First-principles data

Cu-Fe compound Cu5Fe [#65] | PET-OMat-S (machine-learned potential) | formation energy: 0.12 eV per atom